First-principles data

Q: What does r²SCAN give for ZnNaKTe2 (space group I-4m2, #119)?
A: The V/N is 32 Å³ per atom.

Q: What does HSEsol give for AlSr3O (space group Pm-3m, #221)?
A: The V/N is 27 Å³ per atom.

Task: estimate the rVV10 result for Sn3S2Se4 (space group P3m1, #156) ([0001] axis strained uniaxially by -1%).
Answer: V/N 26 Å³ per atom

Task: estimate the BEEF-vdW result for ZrAgAu (space group I4mm).
Answer: V/N 20 Å³ per atom

Task: estimate the LDA result for ordered GaGeTe0.25S0.75 (space group Pm, #6).
Answer: V/N 23 Å³ per atom

Task: estimate the AM05 result for PdInSb (space group P4/nmm).
Answer: V/N 22 Å³ per atom

Q: What does LDA give for La2AlGa (space group Pm)?
A: The V/N is 27 Å³ per atom.

Task: estimate the LDA result for ordered Mg0.25Zn0.75Se (space group Amm2, #38).
Answer: V/N 24 Å³ per atom

Q: What does r²SCAN give for ordered Mo0.5W1.5Ta (space group P2/m, #10)?
A: The V/N is 16 Å³ per atom.

Q: What does r²SCAN give for GaRhMg (space group P-62m, #189)?
A: The V/N is 16 Å³ per atom.

Task: estimate the MACE-MPA-0 (machine-learned potential) result for Cr2Ru (space group Fd-3m).
Answer: V/N 12 Å³ per atom

Task: estimate the Stillinger-Weber (force field) result for ordered Cd0.75Zn0.25Te0.75S0.25 (space group Pmm2, #25) ([001] axis strained uniaxially by -2%).
Answer: V/N 30 Å³ per atom

Task: estimate the rVV10 result for Bi2SrO4 (space group C2/m, #12) ((100)-plane biaxial strain: -1.5%).
Answer: V/N 18 Å³ per atom

Q: What does PBEsol give for ordered FrMnBr0.5Cl2.5 (space group Amm2, #38) (remark: not the ground state)?
A: The V/N is 29 Å³ per atom.

Q: What does r²SCAN give for Mg2LaAs2 (space group P-3m1)?
A: The V/N is 24 Å³ per atom.

Q: What does EAM (force field) give for Ta7Pt (space group I4/mmm) (-1.5% uniaxial strain along [100])?
A: The V/N is 18 Å³ per atom.